Ti2AlC in P63/mmc, Cl interstitial migration, direction of highest diffusivity, in the (001) plane, exposed to Cl2 at 1 bar, treated as a dilute solid solution with no compound precipitation
functional: r2SCAN + harmonic transition-state theory
remark: not checked against measurements; one saddle of the network is mostly a move of host atoms, with an assumed prefactor; a lower path may have been missed
log10 of the permeability in atoms/(m s) (100 °C): -7.5
log10 of the permeability in atoms/(m s) (400 °C): 3.9
log10 of the permeability in atoms/(m s) (800 °C): 9.2

PtAl2 in Fm-3m, S interstitial migration, S_Pt at rest (Pt ejected), p(H2S) = p(H2) = 1 bar, infinite dilution, compound formation suppressed
functional: r2SCAN + harmonic transition-state theory
remark: not checked against measurements; the lowest interstitial has a host atom off its site, which may take a high barrier to reach; in the undisturbed crystal it would dissolve less, bind to vacancies much more strongly and perhaps move faster; beyond the dilute limit, so only a formal value
log10 of the permeability in atoms/(m s) (100 °C): -10.8
log10 of the permeability in atoms/(m s) (400 °C): 2.9
log10 of the permeability in atoms/(m s) (800 °C): 9.4